1. Sr3AlGe3 (C2/m): DFT (r2SCAN) resistivity × MFP, worst axis 123 ×10⁻¹⁶ Ω m²
2. (NH4)2SnP4O13 (P-1): r2SCAN+rVV10 shifted to the HSE06 gap direct optical absorption onset E_onset at 1 μm⁻¹ 6.57 eV, computed optical absorption onset relative to Eg 0.27 eV, direct optical absorption onset E_onset at 10 μm⁻¹ 7.26 eV, direct optical absorption coefficient α at λ = 589 nm 0.00 per μm, limiting efficiency of a 0.5-micrometre-thick solar cell based on the direct absorption spectrum 0.0 %
3. ZrAgZnIn (Pmmm): DFT (r2SCAN) K0 100 GPa
4. Hg3ZrS2Cl6 (P2_1/c): r2SCAN+rVV10 mean Bader charge on mercury atoms 0.71 e, mean Bader charge on zirconium atoms 2.45 e, mean Bader charge on sulfur atoms -0.34 e, mean Bader charge on chlorine atoms -0.65 e
5. Gd3AcV4O16 (C222): DFT (r2SCAN) computed E_gap with SO coupling 3.36 eV
6. Hf3CrCo8 (R3m): r2SCAN + spin-orbit coupling magnetocrystalline anisotropy K 1.42 MJ/m³, MCA energy 0.16 meV per magnetic atom, anisotropy field Ba 3.6 T, dimensionless magnetic hardness (κ) 1.35, upper limit of the energy product 193 kJ/m³, μ₀M_spin 0.99 T
7. Fe2TaGe (Fm-3m): DFT (r2SCAN) (remark: metallic, and in good metals electrons carry most of the heat) bulk-to-shear modulus ratio 1.94, longitudinal sound velocity 5.30 km/s, shear-wave speed cs 2.93 km/s, average sound speed v_avg 3.26 km/s, Debye temp. 413 K, minimum lattice thermal conductivity κ_min 1.1 W m⁻¹ K⁻¹
8. K2PtCl4 (P4/mmm): hybrid DFT (HSE06) computed direct band gap 3.38 eV, computed E_gap with SO coupling 3.09 eV, computed minimum direct band gap with spin-orbit coupling 3.13 eV
9. Ag2FeF8 (P-3m1): r2SCAN+U mean Bader charge on silver atoms 1.35 e, mean Bader charge on iron atoms 2.22 e, mean Bader charge on fluorine atoms -0.62 e
10. KTlHg2F8 (P2/m): r2SCAN shifted to the HSE06 gap refractive index along the b axis at 589 nm 1.66, refractive index for 589 nm light polarised at an angle of 32° to the a-axis 1.70, n at 589 nm along the indicatrix axis 37° from the crystallographic c axis 1.75
11. La8Sn2Ge (C2/m): DFT (r2SCAN) resistivity × MFP, worst axis 34.2 ×10⁻¹⁶ Ω m², transport spin polarization Pt 6 %
12. Na5OsO4N (Cmcm): DFT (r2SCAN) electron density-of-states effective mass 2.4 m0, conduction band effective density of states Nc at 300 K 9.3e+19 cm⁻³, energy separation between the two lowest conduction bands 0.04 eV, hole eff. mass 9.9 m0, DOS effective mass m*_DOS (holes) 16 m0, effective valence band density of states (300 K) 1.7e+21 cm⁻³
13. SrHf4(PO4)6 (R-3): r2SCAN shifted to the HSE06 gap n(E ⊥ c) at 589 nm 1.65, refractive index along the c axis at 589 nm 1.67
14. BaFe2F8 (C2): hybrid DFT (HSE06) computed direct band gap 5.23 eV
15. Pd5Pt2Zn4 (C2/m): DFT (r2SCAN) N(EF) 0.35 per eV per atom
16. Zr3Ti2Zn3 (Immm): DFT (r2SCAN) interband part of Im ε(ω) at a photon energy of 3 eV 17, interband part of Im ε(ω) at a photon energy of 5 eV 5.9